Simulation summary

compound	space group	case	method	result
wurtzite ZnO	P63mc	Al on Zn's site next to Na on Zn's site, charge 0, C1 symmetry	HSE06 at r2SCAN's lattice	interatomic distance d_Al–O from the defect Al, averaged over 4 adjacent O atoms 1.782 Å
A-La2O3	-	substitutional strontium on the lanthanum site next to substitutional aluminum on the lanthanum site, q = -1, point group C1, approximately Cs	r2SCAN	interatomic distance d_Al–O from the defect Al, averaged over 4 adjacent O atoms 1.799 Å; total spin magnetic moment 0 μ_B